{"formula": "AuIn4", "sg": "Ccce", "xc": "r²SCAN", "density [g/cm³]": 8.740, "mean distance to the nearest neighbour [Å]": 2.860, "lattice constant a [Å]": 6.429, "lattice constant b [Å]": 12.07, "lattice constant c [Å]": 6.427, "mean distance from the In site to its 4 nearest neighbours [Å]": 2.976}
{"formula": "chalcopyrite zinc tin phosphide", "xc": "revPBE+D3(BJ)", "hole mass (harmonic mean over directions) [m_e]": 0.169, "shear modulus (Hill average) [GPa]": 40.54, "Young's modulus (Hill average) [GPa]": 103.0, "elastic constant C11 [GPa]": 110.9, "elastic constant C12 [GPa]": 57.11}
{"formula": "AsClTi", "sg": "P3m1", "xc": "LDA", "formation energy [eV per atom]": -1.06}
{"formula": "As2Pd2Sr", "sg": "I4/mmm", "xc": "SevenNet-0 (machine-learned potential)", "formation energy [eV per atom]": -0.79}